First-principles data

DFT (r2SCAN) predicts that LaFeCo₂ in #166 has a real part ε1 of the complex permittivity for 633 nm light of -0.24 and an imaginary part of the dielectric constant at a wavelength of 633 nm of 22.
DFT (r2SCAN) gives YbMn₂Ge₂ in #139 a real part ε1 of the complex permittivity for 633 nm light of 17 and an imaginary part of the dielectric constant at a wavelength of 633 nm of 17.
DFT (r2SCAN) predicts that MgMnPt₂ in #139 has a real part ε1 of the complex permittivity for 633 nm light of -5.7 and an imaginary part of the dielectric constant at a wavelength of 633 nm of 24.
DFT (r2SCAN) gives Ta₂MoAu in #123 a real part ε1 of the complex permittivity for 633 nm light of 9.7 and an imaginary part of the dielectric constant at a wavelength of 633 nm of 22.
DFT (r2SCAN) gives Nb14MoIn in P4/mmm a real part ε1 of the complex permittivity for 633 nm light of -11 and an imaginary part of the dielectric constant at a wavelength of 633 nm of 25.
DFT (r2SCAN) predicts that Zr₃Pd₂Pt in #11 has a real part ε1 of the complex permittivity for 633 nm light of -2.3 and an imaginary part of the dielectric constant at a wavelength of 633 nm of 20.
DFT (r2SCAN) gives Ti₃PSe₃ in #214 a real part ε1 of the complex permittivity for 633 nm light of 0.45 and an imaginary part of the dielectric constant at a wavelength of 633 nm of 12.
DFT (r2SCAN) predicts that La₂RhIrGa₄ in #38 has a real part ε1 of the complex permittivity for 633 nm light of -1.1 and an imaginary part of the dielectric constant at a wavelength of 633 nm of 21.
DFT (r2SCAN) gives Th6Mn23-type Y6Fe23 in Fm-3m a real part ε1 of the complex permittivity for 633 nm light of 0.29 and an imaginary part of the dielectric constant at a wavelength of 633 nm of 19.
DFT (r2SCAN) predicts that CaZn₂Al₂ in #129 has a real part ε1 of the complex permittivity for 633 nm light of 4.7 and an imaginary part of the dielectric constant at a wavelength of 633 nm of 22.
DFT (r2SCAN) gives CaGe in #63 a real part ε1 of the complex permittivity for 633 nm light of 13 and an imaginary part of the dielectric constant at a wavelength of 633 nm of 6.9.
DFT (r2SCAN) predicts that AuHf₄N₃ in #194 has a real part ε1 of the complex permittivity for 633 nm light of -9.5 and an imaginary part of the dielectric constant at a wavelength of 633 nm of 15.
DFT (r2SCAN) predicts that Y2Zn5Si in Cmcm has a real part ε1 of the complex permittivity for 633 nm light of -2.0 and an imaginary part of the dielectric constant at a wavelength of 633 nm of 23.
DFT (r2SCAN) gives MoRh2Zn2 in Cmmm a real part ε1 of the complex permittivity for 633 nm light of -1.2 and an imaginary part of the dielectric constant at a wavelength of 633 nm of 39.
DFT (r2SCAN) predicts that ZrNiSb in #216 has a real part ε1 of the complex permittivity for 633 nm light of 14 and an imaginary part of the dielectric constant at a wavelength of 633 nm of 5.2.
DFT (r2SCAN) predicts that Cu₂Au₂Si in #42 has a real part ε1 of the complex permittivity for 633 nm light of 0.28 and an imaginary part of the dielectric constant at a wavelength of 633 nm of 31.